Simulation summary

## CaGa₂Al₂(100) surface (P4/nmm), 6.4 Å thin film
DFT (PBEsol) results
electron work function: 4.10 eV